formula, space group, method, result
TiNiCu2, P4/nmm, PET-OMat-S (machine-learned potential), elastic modulus C44 70.44 GPa; VRH Poisson's ratio 0.348
Cd4La3GdPd8, R-3m, MACE-MPA-0 (machine-learned potential), elastic modulus C44 22.81 GPa; frequency of the highest optical mode at Γ in the computed cell 165.7 cm⁻¹; VRH Poisson's ratio 0.329; longitudinal acoustic velocity (polycrystalline average) 3.349 km/s; transverse elastic wave velocity in the polycrystal 1.692 km/s; θ_D from the mean sound velocity 200.7 K